the gas-phase abstraction Sc(Me-amd)3 + OH → Sc(CH3NC(CH2)NCH3)(Me-amd)2 + H2O (Me-amd: N,N'-dimethylacetamidinate) was studied in ωB97X-D3(BJ), where its Hirshfeld atomic charge of scandium in product 1 equals 0.52 e, its O-H distance (new bond, second product) equals 0.96 angstrom, its Mayer bond order of the new O-H bond in the second product equals 1.00 and its O Hirshfeld charge (product 2) equals -0.33 e.